First-principles data

PbAuY2 in P2_1/m, #11 / SCAN (remark: doubtful: it includes the strain energy of another functional's geometry) / E_form -1.00 eV/atom
FeScSiSe in C2/m, #12, 2/2 superlattice / hybrid DFT (HSE06) / calculated E_gap 0.00 eV
TlCaSCl, free-standing 2D crystal / r2SCAN+rVV10 (remark: doubtful) / conduction band minimum below the vacuum level 4.02 eV
Co2FeMnGe2 in P2_1/c, #14, 2/2 superlattice / DFT (r2SCAN) / calculated E_gap 0.00 eV
L12 Rh3V / hybrid DFT (HSE06) / DOS within ~0.4 eV of E_F 0.429 states/eV per atom
Cu2Ni2Sr2SiGe in P3m1, #156, 1/1 superlattice / hybrid DFT (HSE06) (remark: doubtful: it includes the strain energy of another functional's geometry) / E_form -0.37 eV/atom
Sn4Ir4MgLi in Pmm2, #25, 1/1 superlattice / MACE-MPA-0 (machine-learned potential) / VRH shear modulus G 42.55 GPa / Young's modulus E in the Hill approximation 114.0 GPa / Γ-point frequency of the computational cell's topmost phonon branch 378.5 cm^-1 / Poisson's ratio from the Hill-averaged bulk and shear moduli 0.340 / longitudinal wave speed c_L in a polycrystal 3.942 km/s / S-wave velocity of the polycrystalline material 1.941 km/s
SnSi3 in I-42d, #122 / DFT (r2SCAN) / harmonic mean of the directional hole effective masses 0.215 m_e